Calculated properties

| Compound | Symmetry | Case | Theory | Remark | Result |
|---|---|---|---|---|---|
| HgCuAgGeTe4 | I-4 | (105) face | r2SCAN+rVV10 | - | surface energy per unit area 0.49 J/m2 |
| MoI3 | P63/mcm | temperature: 300, mass of: I, mass: 79.9 | Boltzmann equation in r2SCAN+U+rVV10, with I's mass set to 79.9 | without scattering by spins | average lattice thermal conductivity at 300 K (BTE, r2SCAN+U) with the atomic mass of one element changed 2.89 W m⁻¹ K⁻¹; largest principal value of the r2SCAN+U BTE lattice thermal conductivity tensor at 300 K after mass substitution on one element 7.52 W m⁻¹ K⁻¹; minimum over directions of the lattice thermal conductivity κ_l at 300 K from r2SCAN+U Boltzmann transport with mass substitution on one element 0.58 W m⁻¹ K⁻¹; max/min anisotropy of κ_lat at 300 K from the r2SCAN+U phonon BTE with mass substitution on one element 12.94; r2SCAN+U BTE mean phonon thermal conductivity κ_ph at 300 K with no isotope disorder and the mass of one element substituted 2.99 W m⁻¹ K⁻¹; a-axis phonon thermal conductivity κ_ph at T = 300 K (Boltzmann transport, r2SCAN with Hubbard U, one element's mass artificially changed) 0.58 W m⁻¹ K⁻¹ |